Crystal	Symmetry	Functional	Result
RbCeMnSe3	Cmcm	r2SCAN+rVV10	electron effective mass along c 3.2 m_e
Ca2Au9Sn	R-3m	DFT-r2SCAN	interband contribution to ε_2 at 0.5 eV 82; interband contribution to ε_2 at 0.75 eV 77; interband contribution to ε_2 at 1 eV 68; interband contribution to ε_2 at 1.25 eV 32; interband contribution to ε_2 at 1.5 eV 21; interband contribution to ε_2 at 2 eV 12
RaLuF5	C2/c	DFT-r2SCAN	E_form -4.29 eV/atom
Sr2AgSb2	C2/m	r2SCAN+rVV10	interband contribution to ε_2 at 3 eV 12; interband contribution to ε_2 at 5 eV 6.7
Zn3As2O6	Pbam	r2SCAN+SOC	r2SCAN+SOC band gap 3.89 eV
Sc3CoSn2	Pnma	DFT-r2SCAN	shortest Co–Sn bond length 2.59 Å; shortest Sc–Co bond length 2.63 Å
Ra3Mo2O6N2	R-3m	DFT-r2SCAN	atomic volume 18.2 Å^3/atom
CaZn2IrO6	C2/c	DFT-r2SCAN	electron density-of-states effective mass 3.7 m_e; electron effective density of states (Nc) at 300 K 1.8e+20 cm^-3; separation between the lowest conduction band and the next one of the same spin 0.17 eV; valence-band hole effective mass 2.2 m_e; hole density-of-states effective mass 2.6 m_e; effective density of states in the valence band at 300 K 1e+20 cm^-3
RbBi	P21/c	r2SCAN+rVV10	G 5.7 GPa; Young modulus 14.9 GPa; Poisson ratio 0.30; crystallographic density D_x 5.60 g/cm³; bulk modulus under hydrostatic loading 11.9 GPa; elastic anisotropy index Aᵁ 1.4
Fr3Hg2Cl2F5	I4/mmm	r2SCAN+rVV10	electric field gradient V_zz at Cl 14.8 ×10²¹ V/m²; η of the EFG at Cl 0.00; Cl quadrupolar coupling constant C_Q (absolute value) 29.3 MHz; position of the highest-frequency peak in the chlorine NQR spectrum 14.6 MHz
ScFe4Al	F-43m	DFT-r2SCAN	interband contribution to ε_2 at 0.5 eV 99; interband contribution to ε_2 at 0.75 eV 74; interband contribution to ε_2 at 1 eV 46; interband contribution to ε_2 at 1.25 eV 28; interband contribution to ε_2 at 1.5 eV 24; interband contribution to ε_2 at 2 eV 18
Ni5Cu2Al	Pbam	DFT-r2SCAN	avg. Bader charge (Ni) -0.33 e; avg. Bader charge (Cu) -0.18 e; avg. Bader charge (Al) 2.00 e